Formula  Space group  Theory  Remark  Highest-frequency Γ mode without LO–TO splitting [cm-1]
BiAlF6  R-3, No. 148  PBEsol+D3  doubtful: it relaxed to a cell whose proportions differ from the given one's by over 8%; without LO-TO splitting  568